First-principles data

PBEsol run on IrIn5 (I4/mcm) finished: net magnetization = 0.00 μB/atom
PBEsol run on Y2Ge5 (Pmmn) finished: net magnetization = 0.00 μB/atom
r2SCAN run on NaRuO4 (I41/a) finished: net magnetization = 0.00 μB/atom
r²SCAN+rVV10 run on Pd3Ag5 (R-3m) finished: net magnetization = 0.00 μB/atom
HSE06 run on AlSb finished: net magnetization = 0.00 μB/atom
r²SCANh run on Bi24B2O39 (P1) finished: net magnetization = 0.00 μB/atom
HSE06 run on LaBiV2O8 (I-4m2) finished: net magnetization = 0.00 μB/atom
r2SCAN run on W6Mo (R-3) finished: net magnetization = 0.00 μB/atom